Computed values

Calculations on ordered Sn0.2Si0.8C in I-4, No. 82 with r2SCAN yield a wavenumber of the lowest-lying optical phonon at the Brillouin zone centre (negative if imaginary) of 232.9 cm⁻¹, a directionally averaged lattice thermal conductivity κL at room temperature of 118.6 W/m-K, a κL perpendicular to c at room temperature of 119.2 W/m-K, a lattice thermal conductivity parallel to c (300 K) of 117.5 W/m-K and an orientation-averaged phonon thermal conductivity at room temperature for isotopically pure material of 136.4 W/m-K.